Computed values

Task: estimate the r²SCAN-D4/SMD//B3LYP-D4 result for the aqueous cleavage of the Sn-N bond of SnF3-NHSn(OH)3 (a cluster model of the oxidised surface of a nitride of Sn) by acid hydrolysis with H3O⁺ (3 further explicit waters, etchant at 1 mol/L, hydrolysis) (remark: this method missed its lab check; the change with temperature is unreliable; the metal has fewer neighbors than in many solids, so may react far more easily than its film; the metal may hold too few waters; ωB97M-V's barriers on metals are below measured ones; forms with a further bridge, which can be much lower, were left out).
Answer: per-bond log10 TST rate (rate in s⁻¹) for 1 M etchant at T = 80 °C -0.8 and per-bond log10 TST rate (rate in s⁻¹) for 1 M etchant at T = 160 °C 1.7

Q: What does r²SCAN-D4/SMD//B3LYP-D4 give for aqueous-phase silicon–oxygen bond scission by H<sub>3</sub>PO<sub>4</sub> in silicon oxynitride modeled as the SiF<sub>3</sub>-OSi(NH<sub>2</sub>)<sub>3</sub> cluster (3 additional explicit water molecules, 1 M etchant, associative mechanism) (remark: this method missed its lab check; the change with temperature is unreliable)?
A: The per-bond log10 TST rate (rate in s⁻¹) for 1 M etchant at T = 80 °C is 8.9 and the per-bond log10 TST rate (rate in s⁻¹) for 1 M etchant at T = 160 °C is 10.0.

Task: estimate the LC-ωPBE-D3(BJ)/SMD//B3LYP-D4 result for Si–H bond cleavage by water, assisted by aqueous NH<sub>3</sub>, in Si(SiH<sub>3</sub>)F<sub>2</sub>-H (a cluster model of Si) (3 additional explicit water molecules, 1 M etchant, associative mechanism) (remark: this method missed its lab check; the change with temperature is unreliable).
Answer: per-bond log10 TST rate (rate in s⁻¹) for 1 M etchant at T = 80 °C 3.2

Task: estimate the r²SCAN-D4/SMD//B3LYP-D4 result for aqueous Ge-O scission with H<sub>3</sub>PO<sub>4</sub> as the etching species (Ge(SiH<sub>3</sub>)<sub>3</sub>-OH cluster for SiGe) (direct reaction in 1 M etchant without forming an adduct, 3 extra explicit solvent waters) (remark: this method missed its lab check; the change with temperature is unreliable).
Answer: per-bond log10 TST rate (rate in s⁻¹) for 1 M etchant at T = 80 °C 4.2 and per-bond log10 TST rate (rate in s⁻¹) for 1 M etchant at T = 160 °C 3.8

Task: estimate the ωB97M-V/C-PCM//B3LYP-D4 result for the reaction of the F⁻ ion with Si(SiH<sub>3</sub>)<sub>3</sub>-H (a cluster model of Si) in water that breaks the Si-H bond (no additional explicit waters, 1 M etchant, associative pathway) (remark: this method missed its lab check; the change with temperature is unreliable; rough, as its top isn't a saddle; with so few waters the barrier may be far off).
Answer: per-bond log10 TST rate (rate in s⁻¹) for 1 M etchant at T = 80 °C -1.5

Task: estimate the ωB97M-V/C-PCM//B3LYP-D4 result for NH<sub>3</sub>-mediated hydrolytic cleavage of the Si–Si bond of the silicon model cluster SiHF<sub>2</sub>-SiH<sub>3</sub> in water (3 additional explicit water molecules, 1 M etchant, associative mechanism) (remark: this method missed its lab check; the change with temperature is unreliable).
Answer: per-bond log10 TST rate (rate in s⁻¹) for 1 M etchant at T = 80 °C 5.3

Q: What does ωB97M-V/C-PCM//B3LYP-D4 give for Zr–O bond cleavage in ZrF<sub>3</sub>-OZr(OH)<sub>3</sub> (a cluster model of ZrO<sub>2</sub>) by OH⁻ in aqueous solution (extra explicit H2O: 3, etchant: 1 mol/L, reaction type: hydrolysis) (remark: this method missed its lab check; the change with temperature is unreliable; the metal has fewer neighbors than in many solids, so may react far more easily than its film; the metal may hold too few waters; ωB97M-V's barriers on metals are below measured ones; forms with a further bridge, which can be much lower, were left out)?
A: The per-bond log10 TST rate (rate in s⁻¹) for 1 M etchant at T = 80 °C is 1.1.

Q: What does ωB97M-V/C-PCM//B3LYP-D4 give for aqueous In-N scission with HCl as the etching species (InF<sub>2</sub>(H<sub>2</sub>O)-NHIn(OH)<sub>2</sub>(H<sub>2</sub>O) cluster for InN) (via initial addition of the incoming ligand to the metal, 1 M etchant as a preformed complex, 3 added explicit waters) (remark: this method missed its lab check; the change with temperature is unreliable; the metal has fewer neighbors than in many solids, so may react far more easily than its film; the metal may hold too few waters; ωB97M-V's barriers on metals are below measured ones; forms with a further bridge, which can be much lower, were left out)?
A: The log10(k<sub>Eyring</sub>/s⁻¹) per bond at 80 °C with 1 mol/L pre-associated etchant is 0.8.

Q: What does ωB97M-V/C-PCM//B3LYP-D4 give for the wet chemical oxidation of the Si-Ge bond in SiGe (cluster model Si(GeH<sub>3</sub>)(SiH<sub>3</sub>)(OH)-GeH<sub>3</sub>) by HO<sub>2</sub>⁻ in water (3 more waters included explicitly, 1 mol dm⁻³ etchant, oxidation proceeds stepwise) (remark: this method missed its lab check; the change with temperature is unreliable; ωB97M-V's barriers for Ge and SiGe are far above those from measured etch rates)?
A: The per-bond log10 TST rate (rate in s⁻¹) for 1 M etchant at T = 80 °C is 8.1.

Q: What does LC-ωPBE-D3(BJ)/SMD//B3LYP-D4 give for Si–Si bond cleavage in the silicon cluster model SiH<sub>3</sub>-SiH<sub>3</sub> by OH⁻ in aqueous solution (6 additional explicit water molecules, 1 M etchant, associative mechanism) (remark: this method missed its lab check; the change with temperature is unreliable)?
A: The per-bond log10 TST rate (rate in s⁻¹) for 1 M etchant at T = 80 °C is 3.0.

Task: estimate the LC-ωPBE-D3(BJ)/SMD//B3LYP-D4 result for hydrolysis of the B-O bond in B(OH)<sub>2</sub>-OSi(OH)<sub>3</sub> (a borosilicate glass cluster model) by water in aqueous solution (in neat water with 4 additional explicit waters, associative route) (remark: this method missed its lab check; the change with temperature is unreliable).
Answer: lg(k/s⁻¹) per bond from Eyring theory in pure H2O at 80 °C 3.4 and lg(k/s⁻¹) per bond from Eyring theory in pure H2O at 160 °C 3.2

Q: What does PBE0-D3(BJ)/SMD//B3LYP-D4 give for the aqueous cleavage of the Si-Ge bond of SiH(GeH3)(OH)-GeH3 (a cluster model of SiGe) by NH2O⁻ (3 further explicit waters, etchant at 1 mol/L, associative path) (remark: this method missed its lab check; the change with temperature is unreliable; ωB97M-V's barriers for Ge and SiGe are far above those from measured etch rates)?
A: The per-bond log10 TST rate (rate in s⁻¹) for 1 M etchant at T = 80 °C is 6.3.

Task: estimate the ωB97M-V/C-PCM//B3LYP-D4 result for the aqueous cleavage of the Ge-H bond of GeH3-H by acid hydrolysis with H3O⁺ (3 further explicit waters, etchant at 1 mol/L, direct path with no adduct) (remark: this method missed its lab check; the change with temperature is unreliable; ωB97M-V's barriers for Ge and SiGe are far above those from measured etch rates).
Answer: per-bond log10 TST rate (rate in s⁻¹) for 1 M etchant at T = 80 °C -10.2 and per-bond log10 TST rate (rate in s⁻¹) for 1 M etchant at T = 160 °C -7.2

Task: estimate the PBE0-D3(BJ)/SMD//B3LYP-D4 result for the aqueous Si-O bond scission in Si(NH<sub>2</sub>)<sub>3</sub>-OSiH<sub>3</sub>, a silicon oxynitride cluster, by HF in the presence of H<sub>3</sub>PO<sub>4</sub> (associative mechanism, 3 additional explicit waters, preformed etchant complex at 1 mol/L) (remark: this method missed its lab check; the change with temperature is unreliable; probably overstates the barrier, as another protonated group would leave first; a deeper minimum may come first, from which it would be higher).
Answer: log10(k<sub>Eyring</sub>/s⁻¹) per bond at 80 °C with 1 mol/L pre-associated etchant -1.4 and log10(k<sub>Eyring</sub>/s⁻¹) per bond at 160 °C with 1 mol/L pre-associated etchant 1.3

Task: estimate the LC-ωPBE-D3(BJ)/SMD//B3LYP-D4 result for aqueous Ti-O scission with HCl as the etching species (Ti(OH)<sub>2</sub>F-OTi(OH)<sub>3</sub> cluster for TiO<sub>2</sub>) (via initial addition of the incoming ligand to the metal, 1 M etchant as a preformed complex, 3 added explicit waters) (remark: this method missed its lab check; the change with temperature is unreliable; a lower path may exist; the metal has fewer neighbors than in many solids, so may react far more easily than its film; the metal may hold too few waters; ωB97M-V's barriers on metals are below measured ones; forms with a further bridge, which can be much lower, were left out).
Answer: log10(k<sub>Eyring</sub>/s⁻¹) per bond at 80 °C with 1 mol/L pre-associated etchant 5.9

Q: What does ωB97M-V/C-PCM//B3LYP-D4 give for aqueous Si-Ge scission with HF as the etching species (SiH<sub>2</sub>(GeH<sub>3</sub>)-GeH<sub>3</sub> cluster for SiGe) (no additional explicit waters, 1 M etchant, direct pathway without adduct formation) (remark: this method missed its lab check; the change with temperature is unreliable; ωB97M-V's barriers for Ge and SiGe are far above those from measured etch rates)?
A: The per-bond log10 TST rate (rate in s⁻¹) for 1 M etchant at T = 80 °C is -17.5.